First-principles data

Task: estimate the TASK result for a complex of one oxygen vacancy and 2 hydrogen atoms near the interface of Al<sub>2</sub>O<sub>3</sub> on GaN(0001) (0.8 Å into the amorphous Al2O3 from interface 1, the Ga face, (0001), of GaN against Al2O3) (remark: one site in one model; shallow levels aren't counted).
Answer: q(E<sub>F</sub> = E<sub>VBM</sub>), GaN 2 e and thermodynamically stable charge state at E<sub>F</sub> = E<sub>CBM</sub> in GaN 0.00 e

Q: What does TASK give for a V_N–F complex near the Si<sub>3</sub>N<sub>4</sub>/polar GaN interface (1.4 Å into the GaN from interface 1, the Ga face, (0001), of GaN against Si3N4) (remark: one site in one model; shallow levels aren't counted)?
A: The q(E<sub>F</sub> = E<sub>VBM</sub>), GaN is 2 e and the thermodynamically stable charge state at E<sub>F</sub> = E<sub>CBM</sub> in GaN is 0.00 e.

Task: estimate the HISS result for a Ga vacancy with added 3 H near the interface of SiO2 on the polar faces of GaN (3.3 Å into the GaN from interface 1, the Ga face, (0001), of GaN against SiO2) (remark: one site in one model; shallow levels aren't counted).
Answer: q(E<sub>F</sub> = E<sub>VBM</sub>), GaN 1 e and thermodynamically stable charge state at E<sub>F</sub> = E<sub>CBM</sub> in GaN 0.00 e

Q: What does TASK give for Ga vacancy near the pseudomorphic Al<sub>0.5</sub>Ga<sub>0.5</sub>N/GaN(0001) interface (1.6 Å into the Al0.5Ga0.5N from interface 1, the Ga face, (0001), of GaN against Al0.5Ga0.5N, at a site bonded to 4 N) (remark: one site in one model; shallow levels aren't counted)?
A: The q(E<sub>F</sub> = E<sub>VBM</sub>), GaN is 0.00 e and the thermodynamically stable charge state at E<sub>F</sub> = E<sub>CBM</sub> in GaN is -3 e.

Q: What does TASK give for Si on Ga's site with added H near the interface of pseudomorphic Al0.25Ga0.75N on GaN(0001) (4.2 Å into the Al0.25Ga0.75N from interface 1, the Ga face, (0001), of GaN against Al0.25Ga0.75N) (remark: one site in one model; shallow levels aren't counted; the passivant doesn't stay bonded at the defect; its depth differs with its charge)?
A: The q(E<sub>F</sub> = E<sub>VBM</sub>), GaN is 2 e and the thermodynamically stable charge state at E<sub>F</sub> = E<sub>CBM</sub> in GaN is 0.00 e.

Task: estimate the TASK result for interstitial H near the interface of Al2SiO5 on GaN(0001) (2.4 Å into the GaN from interface 2, the N face, (000-1), of GaN against Al2SiO5, bonded to 1 Ga + 1 N at charge +1, bonded to 2 Ga at charge -1) (remark: one site in one model; shallow levels aren't counted).
Answer: q(E<sub>F</sub> = E<sub>VBM</sub>), GaN 1 e and thermodynamically stable charge state at E<sub>F</sub> = E<sub>CBM</sub> in GaN -1 e